Calculated properties

## 4H-silicon carbide, P(Si)-Hᵢ pair, energetically preferred configuration in each charge state
DFT-r2SCAN results
remark: not checked against measurements
lowest principal elastic dipole moment at charge 0 (positive sign: defect expands the lattice): -1.1 eV
median of the three elastic dipole tensor eigenvalues for the defect with charge 0 (positive when the crystal tends to expand): 0.3 eV
largest eigenvalue of the defect force-dipole tensor at charge 0 (positive when the defect expands the lattice): 2.2 eV